DFT results

| crystal | symmetry | theory | remark | formation energy [eV atom⁻¹] |
|---|---|---|---|---|
| KZnP | P6₃/mmc | DFT (PBEsol) | - | -0.5 |
| Mo3PtSe4Te4 | R3m | DFT (PBEsol) | - | -0.4 |
| BaZnAl₂ | R3̄m | AM05 | doubtful: it includes the strain energy of another functional's geometry | -0.1 |
| Zr₆GaBi₂ | P6̄2m | DFT-LDA | doubtful: it includes the strain energy of another functional's geometry | -0.5 |
| ordered In₀.₇₅Ga₀.₂₅Te₀.₇₅Se₀.₂₅ | Pm | DFT-LDA | doubtful: it includes the strain energy of another functional's geometry | -0.3 |
| Ir2ZnAl | Fm-3m | HSE06 hybrid DFT | doubtful: it includes the strain energy of another functional's geometry | -0.8 |
| MgZr₂Mo | P4/mmm | vdW-DF-cx | doubtful: it includes the strain energy of another functional's geometry | 0.0 |
| ordered Sc₂In₀.₅Ga₀.₅N | P6̄m2 | SevenNet-l3i5 (machine-learned potential) | - | -1.3 |